formula	system	method	remark	result
amorphous HfO₂ with 6.7 × 10¹⁴ F atoms/cm²	reaction [C2H6N]* + MoO2Cl2 → Cl* + [C2H6N]MoO2Cl at a full inhibitor layer of (dimethylamino)trimethylsilane (bound by SiMe3(NMe2) + F* → C2H6N* + SiC3H9F; 2.5 per nm²), 1.19 nm² cell, gas at 10 Pa	transition-state theory on optB88-vdW//r2SCAN+rVV10	not checked against measurements; from a constrained structure, not a true saddle; one patch of a glass that a learned potential made; the slab has a lower form; with estimated vibrations	log10(r_net / s⁻¹) per site at 250 °C, competing reactions neglected -1.2; log10(r_net / s⁻¹) per site at 400 °C, competing reactions neglected -1.1; log10(r_net / s⁻¹) per site at 550 °C, competing reactions neglected -1.1
(101) face of α-cristobalite (SiO₂) bearing 4.9 silicon–hydrogen bonds per square nanometer	reaction Si-H* + Ru(PhEt)(Et-chd) → Si-Ru(PhEt)(Et-chd·H)* (Ru(PhEt)(Et-chd) = (1-ethyl-1,4-cyclohexadiene)(ethylbenzene)ruthenium), 1.63 nm² cell, gas at 10 Pa	transition-state theory on ωB97M-V//r2SCAN+rVV10	r2SCAN+rVV10 missed its lab check on sticking probabilities; a lower path may exist; the product can fall back, so it assumes a further step that takes 1 s; with estimated vibrations	log10(r_net / s⁻¹) per site at 150 °C, competing reactions neglected -14.9; log10(r_net / s⁻¹) per site at 250 °C, competing reactions neglected -12.1; log10(r_net / s⁻¹) per site at 350 °C, competing reactions neglected -10.3; log10(r_net / s⁻¹) per site at 450 °C, competing reactions neglected -9.5
(110) face of molybdenum with a half monolayer of atomic oxygen adsorbed in threefold hollow positions (2×1 periodicity)	reaction MoCl5 → MoCl4* + Cl*, 1.12 nm² cell, gas at 10 Pa	transition-state theory on rev-vdW-DF2//r2SCAN+rVV10	this method missed its lab check on sticking probabilities; a higher saddle may lie on the way; an upper limit; includes a rearrangement of the surface; no saddle was found; the adsorbed molecule has a nearly broken bond	log10(r_net / s⁻¹) per site at 150 °C, competing reactions neglected 4.2; log10(r_net / s⁻¹) per site at 250 °C, competing reactions neglected 4.1; log10(r_net / s⁻¹) per site at 350 °C, competing reactions neglected 4.1; log10(r_net / s⁻¹) per site at 450 °C, competing reactions neglected 4.1
bare Cu(110)	reaction MoCl5 → MoCl5* (between the inhibitors) at a full inhibitor layer of butanethiol (bound by BuSH → C4H9S* + ½ H2; 5.6 per nm²), less one molecule per cell,, 1.08 nm² cell, gas at 10 Pa	transition-state theory on rev-vdW-DF2//r2SCAN+rVV10	not checked against measurements; from a constrained structure, not a true saddle; the adsorbed precursor is ionized, so this holds only at about one per cell; the inhibitors move aside, over an unknown barrier; the top may be a constrained point on the way into the layer; with estimated vibrations	log10(r_net / s⁻¹) per site at 250 °C, competing reactions neglected 4.0; log10(r_net / s⁻¹) per site at 400 °C, competing reactions neglected 1.4; log10(r_net / s⁻¹) per site at 550 °C, competing reactions neglected -1.3
bare (0001) face of ruthenium	reaction Hf(NMe2)4 → Hf(NMe2)3* + NMe2* (Hf(NMe2)4 = tetrakis(dimethylamido)hafnium) at a full inhibitor layer of p-toluidine (bound by toluidine → C7H8N* + ½ H2; 1.9 per nm²), 1.57 nm² cell, gas at 10 Pa	transition-state theory on r2SCAN+rVV10	not checked against measurements; from a constrained structure, not a true saddle; the inhibitors move aside, over an unknown barrier; the product can fall back, so it assumes a further step that takes 1 s; with estimated vibrations	log10(r_net / s⁻¹) per site at 150 °C, competing reactions neglected -20.7; log10(r_net / s⁻¹) per site at 250 °C, competing reactions neglected -20.6; log10(r_net / s⁻¹) per site at 350 °C, competing reactions neglected -20.4
clean (100) surface of TiN	reaction [C6H6N]* + TiBr4 → Br* + [C6H6N]TiBr3 at a full inhibitor layer of aniline (bound by aniline → C6H6N* + ½ H2; 4.5 per nm²), 1.78 nm² cell, gas at 10 Pa	transition-state theory on rev-vdW-DF2//r2SCAN+rVV10	not checked against measurements; other bonds change too; with estimated vibrations	log10(r_net / s⁻¹) per site at 250 °C, competing reactions neglected -19.7; log10(r_net / s⁻¹) per site at 400 °C, competing reactions neglected -15.6; log10(r_net / s⁻¹) per site at 550 °C, competing reactions neglected -12.9
bare W(110)	reaction [C4H9S]* + SiH2I2 → I* + [C4H9S]SiH2I* at a full inhibitor layer of butanethiol (bound by BuSH → C4H9S* + ½ H2; 6.1 per nm²), less one molecule per cell,, 1.48 nm² cell, gas at 10 Pa	transition-state theory on optB88-vdW//r2SCAN+rVV10	not checked against measurements; a product has no bond to the surface, and might desorb; from a constrained structure, not a true saddle; other bonds change too; the reference layer relaxed to a lower form; the top may be a constrained point on the way into the layer; with estimated vibrations	log10(r_net / s⁻¹) per site at 250 °C, competing reactions neglected 1.8; log10(r_net / s⁻¹) per site at 400 °C, competing reactions neglected 1.4; log10(r_net / s⁻¹) per site at 550 °C, competing reactions neglected 0.5
bare C54 TiSi₂(001) surface	reaction C4H10O3P* + H2O → BuPO3H2 + OH* at a full inhibitor layer of butylphosphonic acid (bound by BuPO3H2 → PC4H10O3* + H*; 3.8 per nm²), 1.57 nm² cell, gas at 10 Pa	transition-state theory on r2SCAN+rVV10	this method missed its lab check on layers' densities and losses; includes a rearrangement of the surface; the loss may only thin the layer; the saddle may be that of another motion; the slab has a lower form	log10(r_net / s⁻¹) per site at 150 °C, competing reactions neglected -24.8; log10(r_net / s⁻¹) per site at 250 °C, competing reactions neglected -18.3; log10(r_net / s⁻¹) per site at 350 °C, competing reactions neglected -14.0; log10(r_net / s⁻¹) per site at 450 °C, competing reactions neglected -10.8